Calculated properties

CrMn<sub>2</sub>Pd [Fm-3m], using the CrMn<sub>2</sub>Ni cell parameters
functional: MS-B86bl
remark: doubtful
mean density of states in a window of roughly ±0.2 eV centred on E<sub>F</sub>: 0.753 states/eV per atom
mean carrier speed at the Fermi energy: 3.740 10⁵ m/s
degree of spin polarisation around E<sub>F</sub>: -8.11 %
highest spin moment of any atom: 3.652 Bohr magnetons

Ti<sub>6</sub>CuTe<sub>2</sub> [P-62m], using the Zr<sub>6</sub>CuTe<sub>2</sub> cell parameters
functional: DFT-PBEsol
mean density of states in a window of roughly ±0.2 eV centred on E<sub>F</sub>: 1.037 states/eV per atom

Sc<sub>4</sub>Pt<sub>2</sub>PdCu [R-3m]
functional: DFT-PBEsol
mean density of states in a window of roughly ±0.2 eV centred on E<sub>F</sub>: 0.637 states/eV per atom

Au<sub>7</sub>Ni<sub>2</sub> [P-31m]
functional: DFT-PBEsol
mean density of states in a window of roughly ±0.2 eV centred on E<sub>F</sub>: 0.611 states/eV per atom

VFe<sub>3</sub> [Pm-3n]
functional: DFT (r2SCAN)
remark: doubtful
mean density of states in a window of roughly ±0.2 eV centred on E<sub>F</sub>: 0.718 states/eV per atom
degree of spin polarisation around E<sub>F</sub>: -7.18 %
G<sub>VRH</sub>: 78.69 GPa
E<sub>VRH</sub>: 201.4 GPa
second-order elastic constant C<sub>11</sub>: 348.2 GPa
second-order elastic constant C<sub>12</sub>: 54.17 GPa

AgInSb [I4mm]
functional: DFT (r2SCAN)
mean density of states in a window of roughly ±0.2 eV centred on E<sub>F</sub>: 0.438 states/eV per atom
mean carrier speed at the Fermi energy: 8.703 10⁵ m/s

T′-lanthanum copper oxide [I4/mmm], (100) biaxial strain, ε = +0.8%
functional: optB88-vdW+U
mean density of states in a window of roughly ±0.2 eV centred on E<sub>F</sub>: 0.213 states/eV per atom

TiVN<sub>2</sub> [R-3m], (0001) biaxial strain, ε = -2.25%
functional: DFT (r2SCAN)
mean density of states in a window of roughly ±0.2 eV centred on E<sub>F</sub>: 0.586 states/eV per atom
elastic strain energy: 17.29 meV per atom
mean biaxial stress (tension positive): -13.41 GPa

ReF<sub>6</sub> (rhenium(VI) fluoride) [R-3], at a pressure of 4 GPa
functional: DFT (LDA)
mean density of states in a window of roughly ±0.2 eV centred on E<sub>F</sub>: 0.933 states/eV per atom
degree of spin polarisation around E<sub>F</sub>: 94.64 %
highest spin moment of any atom: 0.683 Bohr magnetons

Hf<sub>6</sub>CrSn<sub>2</sub> [P-62m], (10-10) biaxial strain, ε = +2.4%
functional: DFT-PBEsol
mean density of states in a window of roughly ±0.2 eV centred on E<sub>F</sub>: 0.815 states/eV per atom
elastic strain energy: 8.156 meV per atom
mean biaxial stress (tension positive): 3.187 GPa

Cu<sub>2</sub>Al<sub>3</sub> [P-3m1], (10-10) biaxial strain, ε = -0.8%
functional: DFT (r2SCAN)
mean density of states in a window of roughly ±0.2 eV centred on E<sub>F</sub>: 0.212 states/eV per atom
elastic strain energy: 1.416 meV per atom
mean biaxial stress (tension positive): -1.909 GPa

NiCo<sub>2</sub>Ga<sub>3</sub> [P4/mmm]
functional: DFT (r2SCAN)
mean density of states in a window of roughly ±0.2 eV centred on E<sub>F</sub>: 0.449 states/eV per atom